DFT results

W self-diffusion along the coincidence interface of W(110) with Al-terminated α-Al2O3(0001), matched at 11:4 surface cells, rotated by 7.1°, Al2O3 strained by 3% and -3.4%
functional: r2SCAN meta-GGA
remark: this method missed its lab check; an idealized interface; metastable, as the host can rebuild around the defect; the cell's two interfaces act on each other across the thin layer
W self-interstitial formation energy: 0.38 eV